{"compound": "Ga4In2PSb5", "space_group": "P3m1", "method": "SG4", "bulk elastic modulus [GPa]": 50}